BaF (Fddd) | DFT-r2SCAN (remark: without LO-TO splitting) | highest Γ-point phonon frequency: 252 1/cm
silver orthophosphate (Pmn2_1) | DFT-r2SCAN (remark: without LO-TO splitting) | highest Γ-point phonon frequency: 1002 1/cm
K2Cd(CO3)2 (R-3m) | DFT-r2SCAN (remark: without LO-TO splitting) | highest Γ-point phonon frequency: 1414 1/cm
LiHoW2O8 (P2/c) | DFT-r2SCAN (remark: without LO-TO splitting) | highest Γ-point phonon frequency: 923 1/cm
MgTi2O2(PO4)2 (P2_1/c) | DFT-r2SCAN (remark: without LO-TO splitting) | highest Γ-point phonon frequency: 1161 1/cm
Sr2V3O8(OH) (P2_1/m) | r2SCAN+U (remark: has imaginary modes; without LO-TO splitting) | highest Γ-point phonon frequency: 3130 1/cm
orthorhombic La2TiO5 | DFT-r2SCAN (remark: without LO-TO splitting) | highest Γ-point phonon frequency: 827 1/cm
FeOTe (Pmma) | r2SCAN+rVV10 (remark: has imaginary modes; without LO-TO splitting) | highest Γ-point phonon frequency: 549 1/cm
MgAg2In (Fm-3m) | DFT-r2SCAN (remark: without LO-TO splitting) | highest Γ-point phonon frequency: 203 1/cm
KGd(CO3)2 (C2/c) | DFT-r2SCAN (remark: without LO-TO splitting) | highest Γ-point phonon frequency: 1521 1/cm
AuIrF6 (P-1) | DFT-r2SCAN (remark: without LO-TO splitting) | highest Γ-point phonon frequency: 607 1/cm
BaFeF4 (Cmc2_1) | PBEsol+U (remark: without LO-TO splitting) | highest Γ-point phonon frequency: 467 1/cm
Ba2InTiS5 (Cmc2_1) | r2SCAN+rVV10 (remark: without LO-TO splitting) | highest Γ-point phonon frequency: 368 1/cm
behoite (beryllium hydroxide) | DFT-r2SCAN (remark: without LO-TO splitting) | highest Γ-point phonon frequency: 3582 1/cm
Pb2NdAl3O8 (Pn-3m) | DFT-r2SCAN (remark: without LO-TO splitting) | highest Γ-point phonon frequency: 974 1/cm
AuAl5S8 (F-43m) | DFT-r2SCAN (remark: without LO-TO splitting) | highest Γ-point phonon frequency: 477 1/cm
SrGaAsO (P6_3mc) | DFT-r2SCAN (remark: without LO-TO splitting) | highest Γ-point phonon frequency: 645 1/cm
BaPt(SO4)2 (C2/m) | DFT-r2SCAN (remark: without LO-TO splitting) | highest Γ-point phonon frequency: 1258 1/cm
HoTl (Pm-3m) | DFT-r2SCAN (remark: without LO-TO splitting) | highest Γ-point phonon frequency: 82 1/cm
CrGeON (Pmc2_1) | DFT-r2SCAN (remark: has imaginary modes; without LO-TO splitting) | highest Γ-point phonon frequency: 779 1/cm
Cu2MoO4(SeO3) (P2_1/c) | r2SCAN+rVV10 (remark: without LO-TO splitting) | highest Γ-point phonon frequency: 943 1/cm
Ca5GeSe6 (C2/m) | r2SCAN+rVV10 (remark: without LO-TO splitting) | highest Γ-point phonon frequency: 250 1/cm
LuBiO3 (Pnma) | DFT-r2SCAN (remark: without LO-TO splitting) | highest Γ-point phonon frequency: 576 1/cm
potassium pentafluorotellurate (Pbcm) | DFT-r2SCAN (remark: without LO-TO splitting) | highest Γ-point phonon frequency: 622 1/cm